First-principles data

Compound	Space group	Case	Functional	Remark	Result
FeCo₃Pd	No. 2	+0.5% uniaxial strain along [010]	PBEsol	-	total magnetic moment per atom 1.58 μ_B/atom
Pb₂CdS₃	No. 139	+1% biaxial strain in the (110) plane	HSE06	-	atomic volume 25.5 Å³ per atom
HfZrZn₂Ga₄	No. 139	+0.5% biaxial strain in the (110) plane	PBEsol	-	calculated bandgap 0.00 eV
CaIrFeP₂	No. 119	-	LDA	-	formation energy from the elements -0.95 eV atom⁻¹
Pb₃SnSeSTe₂	No. 6	Pm order with 20% unlike pairs	WC	-	calculated bandgap 0.56 eV
Cs₂InF₅	No. 123	-	r²SCAN+D3(BJ)	-	electron band mass 0.61 mₑ
B2 PbSe	-	at 2 GPa	HSE06	doubtful	electronic DOS in a window of about ±0.2 eV centered on the Fermi energy 0.232 states/eV per atom
SrCd₄Ge₃	No. 123	-	r2SCAN	-	bulk modulus B0 55 GPa
Pb₂Sn₆Se₇S	No. 8	+1% biaxial strain in the (010) plane	rev-vdW-DF2	-	calculated direct band gap 0.607 eV
SrAl₂HfO₆	No. 155	-	r2SCAN	doubtful	harmonic average of the effective mass of holes over crystal directions 1.753 mₑ
C₆H₉FO₄	No. 19	at 6 GPa	HSE06+D3(BJ)	-	calculated direct band gap 5.922 eV
Sc2Co2Ge3	Cmcm	-	PET-OMat-S (machine-learned potential)	without LO-TO splitting	top zone-centre optical mode 298 cm^-1